Calculated properties

formula & symmetry & system & functional & remark & result \\
\hline
Ag2CuSnSe4 & I-4 & (100) surface, 14.7 Å film & DFT-PBEsol & - & density of states N(E) averaged over approximately E$_{F}$ ± 0.2 eV 0.532 states/eV per atom \\
PbMn2I6 & C2/m & sheet, 1 layer & HSE06+D3 & - & valence band maximum below the vacuum level 6.70 eV \\
Ag$_{3}$As$_{2}$O$_{8}$ & P-1, #2 & - & optPBE-vdW & - & density of states N(E) averaged over approximately E$_{F}$ ± 0.4 eV 0.336 states/eV per atom \\
Fe$_{3}$Ni & R-3m, #166 & - & DFT (r2SCAN) & - & average volume per atom 11.5 A^3/atom \\
Mo3WOs2Te8 & P1 & - & mBEEF & - & electron effective mass m* 0.75 m₀ \\
HfSn$_{4}$SSe$_{9}$ & - & aluminum dopant on a tin site (Al$_{\mathrm{Sn}}$) (site 2 of 4) in a sheet, dopant: Al, 12.5% & MGGAC & doubtful & total magnetic moment per cell 0.333 Bohr magnetons; largest local spin magnetic moment μ$_{spin}$ 0.060 Bohr magnetons \\
Ag4CuIn & Amm2 & (010) surface, 4.4 Å film & DFT-PBEsol & - & density of states N(E) averaged over approximately E$_{F}$ ± 0.2 eV 0.441 states/eV per atom \\
Mn$_{6}$Co$_{5}$Ni(001) slab & Immm, #71 & t$_{film}$ = 12.0 Å & MEAM (force field) & - & surface formation energy 1.36 J/m² \\